DFT results

With r2SCAN, we obtain for a neutral V_Pt center in Pt4Co5 (I4/mmm) (μ_Pt at the Pt-rich limit) a formation energy of 1.7 eV.